First-principles data

HSE06 (partly with r2SCAN force constants) + T-matrix and Boltzmann transport gives carbon at the phosphorus position (CP) in zincblende AlP (F-43m, cubic) (q = -1, n_def = 1 × 10²⁰ cm⁻³, no scattering by free carriers) (remark: the same calculation in r2SCAN missed its lab check on dopants that give free carriers; the defect's scattering is probably a little low) a lattice thermal conductivity at 200 K of 113 W/(m K), a lattice thermal conductivity at 400 K of 53.3 W/(m K) and a lattice thermal conductivity at 600 K of 35.5 W/(m K).

HSE06 predicts that sulfur at the oxygen position (SO) in monoclinic GaInO4Zn (P2/m, monoclinic) (Ga and Zn ordered in rows, charge +3, spin 1/2, on the O site with 3 In and 1 Zn at a mean 2.12 Å, about C1 symmetry, nucleus: In with 6 O at 2.13 to 2.23 Å, 3.42 Å from the atom with the most spin) (remark: this charge is never the stable one; the isotropic part lacks core polarization) has an isotropic ¹¹⁵In hyperfine coupling a of -56.2 MHz and an axial ¹¹⁵In hyperfine coupling b (A∥ = a + 2b) of -1.33 MHz.

r2SCAN+rVV10 gives polar orthorhombic (Pca21) HfO2 with Si on 6.25% of the cation sites ((111) film at +1% biaxial strain, one quasi-random Hf30Si2O64 cell, uniform polarization reversal through the tetragonal structure) (remark: not checked against measurements; the tetragonal structure is distorted) an energy of the reversed state relative to the start, with the dopants left in place of 3.9 meV per formula unit, a spontaneous polarization (half the charge switched along c) of 35.8 μC/cm² and a spontaneous polarization (normal to the film) of 20.7 μC/cm².

harmonic transition-state theory on r2SCAN+rVV10//rev-vdW-DF2 predicts that the reaction Ti(CH3CH(CH3)OH)(NH)* → Ti(NH)* + CH3CH(CH3)OH* on N/Ti-terminated TiN(100) (remark: the same calculation in rev-vdW-DF2 missed its lab check on barriers) has a log10 of the forward rate constant in s⁻¹ (200 °C) of 3.1, a log10 of the forward rate constant in s⁻¹ (300 °C) of 4.9, a log10 of the forward rate constant in s⁻¹ (400 °C) of 6.2 and a log10 of the backward rate constant in s⁻¹ (300 °C, per site at unit coverages) of 11.2.